Simulation summary

Compound & Space group & Case & Theory & Remark & Result \\
\hline
monoclinic gallia & - & phosphorus incorporated on the oxygen sublattice (PO), 3-fold O site (bonded to 2 tetrahedral Ga), q = -1, off-site P, without phonon–carrier scattering, orientational average & r²SCAN + T-matrix and Boltzmann transport & this method missed its lab check on dopants that give free carriers; the defect's scattering is probably a little low & number density of defects degrading the 300 K lattice thermal conductivity by 10% 3e+19 cm^-3; number density of defects degrading the 300 K lattice thermal conductivity by 50% 5e+20 cm^-3 \\
β-trisilicon tetranitride & - & carbon incorporated on the nitrogen sublattice (CN), neutral defect with 1 unpaired electron, 2c nitrogen position on the 3-fold axis, direction-averaged & PBEsol (partly with r²SCAN force constants) + T-matrix and Boltzmann transport & the same calculation in r2SCAN missed its lab check; leaves out scattering by the defect's spin or reorientation; this method makes the pure crystal's conductivity far too high; a defect's relative effect may be much too large & number density of defects degrading the 300 K lattice thermal conductivity by 10% 6.9e+19 cm^-3 \\
4H-SiC & P63mc & interstitial B, 4H polytype, charge +3, no free-carrier scattering, averaged over directions & r²SCAN + T-matrix and Boltzmann transport & this method missed its lab check on dopants that give free carriers; the defect's scattering is probably a little low & number density of defects degrading the 300 K lattice thermal conductivity by 10% 1.7e+19 cm^-3; number density of defects degrading the 300 K lattice thermal conductivity by 50% 5.6e+20 cm^-3 \\
zinc blende indium(III) phosphide & - & vanadium incorporated on the indium sublattice, neutral defect with 2 unpaired electrons & HSE06 (partly with r²SCAN force constants) + T-matrix and Boltzmann transport & the same calculation in r2SCAN missed its lab check; leaves out scattering by the defect's spin or reorientation & number density of defects degrading the 300 K lattice thermal conductivity by 10% 8.2e+18 cm^-3; number density of defects degrading the 300 K lattice thermal conductivity by 50% 1.1e+20 cm^-3 \\
zinc-blende GaAs & F-43m & Ni on Ga's site, charge -1, 2 unpaired electrons, no free-carrier scattering & PBEsol (partly with r²SCAN force constants) + T-matrix and Boltzmann transport & the same calculation in r2SCAN missed its lab check on dopants that give free carriers; the defect's scattering is probably a little low; leaves out scattering by the defect's spin or reorientation; from a small supercell, whose images affect the defect strongly; sensitive to a small gap between the defect's levels & number density of defects degrading the 300 K lattice thermal conductivity by 10% 3.5e+18 cm^-3; number density of defects degrading the 300 K lattice thermal conductivity by 50% 9.3e+19 cm^-3 \\
IGZO & No. 160 & zirconium incorporated on the zinc sublattice (ZrZn), modeled as ordered, net charge +2 per defect, ignoring phonon scattering by free carriers, mean over all directions & HSE06 (partly with r²SCAN force constants) + T-matrix and Boltzmann transport & the same calculation in r2SCAN missed its lab check on dopants that give free carriers; the defect's scattering is probably a little low; the real, disordered material conducts heat much less well & number density of defects degrading the 300 K lattice thermal conductivity by 10% 7.9e+19 cm^-3 \\
rock salt magnesia & - & arsenic incorporated on the magnesium sublattice (AsMg), +3 charge state, excluding phonon scattering by free carriers & r²SCAN + T-matrix and Boltzmann transport & this method missed its lab check on dopants that give free carriers; the defect's scattering is probably a little low & number density of defects degrading the 300 K lattice thermal conductivity by 10% 2.7e+19 cm^-3; number density of defects degrading the 300 K lattice thermal conductivity by 50% 4e+20 cm^-3 \\
diamond (carbon) & - & substitutional manganese impurity, charge -1, no free-carrier scattering & r²SCAN + T-matrix and Boltzmann transport & this method missed its lab check on dopants that give free carriers & number density of defects degrading the 300 K lattice thermal conductivity by 10% 1.4e+18 cm^-3; number density of defects degrading the 300 K lattice thermal conductivity by 50% 2.2e+19 cm^-3 \\
elemental silicon-I & - & selenium at a substitutional site (SeSi), +2 charge state, excluding phonon scattering by free carriers & PBEsol (partly with r²SCAN force constants) + T-matrix and Boltzmann transport & the same calculation in r2SCAN missed its lab check on dopants that give free carriers; from a small supercell, whose images affect the defect strongly & number density of defects degrading the 300 K lattice thermal conductivity by 10% 7.6e+18 cm^-3; number density of defects degrading the 300 K lattice thermal conductivity by 50% 1.6e+20 cm^-3 \\
alpha-aluminium oxide & No. 167 & iron incorporated on the aluminum sublattice (FeAl), q = +2, 3 unpaired e⁻, directional avg., excl. free-carrier scattering & r²SCAN + T-matrix and Boltzmann transport & this method missed its lab check on dopants that give free carriers; the defect's scattering is probably a little low; leaves out scattering by the defect's spin or reorientation & number density of defects degrading the 300 K lattice thermal conductivity by 10% 6e+19 cm^-3 \\
B3 aluminium arsenide & - & magnesium incorporated on the aluminum sublattice (MgAl), -1 charge state, excluding phonon scattering by free carriers & PBEsol (partly with r²SCAN force constants) + T-matrix and Boltzmann transport & the same calculation in r2SCAN missed its lab check on dopants that give free carriers; the defect's scattering is probably a little low & number density of defects degrading the 300 K lattice thermal conductivity by 10% 1.3e+19 cm^-3; number density of defects degrading the 300 K lattice thermal conductivity by 50% 2e+20 cm^-3 \\
tetragonal rutile stannic oxide & - & phosphorus incorporated on the tin sublattice (PSn), defects of charge +1, no scattering by free electrons or holes, mean over crystal directions & HSE06 (partly with r²SCAN force constants) + T-matrix and Boltzmann transport & the same calculation in r2SCAN missed its lab check on dopants that give free carriers; the defect's scattering is probably a little low & number density of defects degrading the 300 K lattice thermal conductivity by 10% 3.1e+19 cm^-3; number density of defects degrading the 300 K lattice thermal conductivity by 50% 4.6e+20 cm^-3 \\
wurtzite AlN & P63mc & interstitial Mg, charge +2, no free-carrier scattering, averaged over directions & PBEsol (partly with r²SCAN force constants) + T-matrix and Boltzmann transport & the same calculation in r2SCAN missed its lab check on dopants that give free carriers; the defect's scattering is probably a little low & number density of defects degrading the 300 K lattice thermal conductivity by 10% 7.5e+18 cm^-3; number density of defects degrading the 300 K lattice thermal conductivity by 50% 1.1e+20 cm^-3 \\
zinc-blende GaP & F-43m & As on Ga's site, neutral & PBEsol (partly with r²SCAN force constants) + T-matrix and Boltzmann transport & the same calculation in r2SCAN missed its lab check; from a small supercell, whose images affect the defect strongly; the force constants are rough & number density of defects degrading the 300 K lattice thermal conductivity by 10% 5.6e+17 cm^-3; number density of defects degrading the 300 K lattice thermal conductivity by 50% 1.5e+19 cm^-3 \\